Computed values

Zr3C2 [P-3m1], biaxial ε∥ = +1.5%, (11-20) plane | vdW-DF2 | lowest optical phonon at the zone centre (negative if imaginary): 105.4 cm⁻¹
Al4N3P [Pm], biaxial ε∥ = +1.5%, (001) plane | r2SCAN | lowest optical phonon at the zone centre (negative if imaginary): 174.0 cm⁻¹
27R-SiC, biaxial ε∥ = +1.6%, (0001) plane | r2SCAN | lowest optical phonon at the zone centre (negative if imaginary): 103.2 cm⁻¹ | mean electronic relative permittivity: 6.691 | long-wavelength refractive index (mean over directions): 2.587 | birefringence (extraordinary less ordinary index): 0.018 [experiment: unstrained SiC (phase not stated): electronic permittivity = 6.7 (approximate), refractive index = 2.68 (average index), size of the birefringence = 0.043 (single crystal, at 589 nm)]
NaAgH3 [I4/mmm] | HSE06 | lowest optical phonon at the zone centre (negative if imaginary): 119.2 cm⁻¹